Computed values

Within HSE06+D4, In2GaN3 (Cm) (+2.4% uniaxial strain along [001]) is found to have a computed band gap of 0.96 eV. CaCdF4 (P4/mmm) was studied in HSE06@PBE, where its computed band gap equals 6.08 eV. HfTiC2 (R-3m) (-1.5% biaxial strain in the (0001) plane) was studied in DFT (r2SCAN), where its strain normal to the (0001) plane equals 0.773 %. SnZn2Se3 (Immm) was studied in DFT (PBEsol), where its formation energy equals -0.39 eV per atom. Within AM05, BeMgO2 (P3m1) is found to have a hole mass (harmonic mean over directions) of 1.270 m_e. Within DFT (PBEsol), LiAg (Pm-3m) (on the lattice of ScAg) (remark: without LO-TO splitting) is found to have a highest zone-center phonon frequency of 227 cm⁻¹. GaAl4Sb5 (I-4) was studied in DFT (PBE), where its density equals 4.322 g/cm³, its mean distance to the nearest neighbour equals 2.696 Å, its lattice constant a equals 9.849 Å, its lattice constant c equals 6.229 Å and its mean distance from the Sb site to its 4 nearest neighbours equals 2.697 Å. In2B2N3P (Cm) was studied in DFT (PBE), where its volume equals 12.4 Å³ per atom.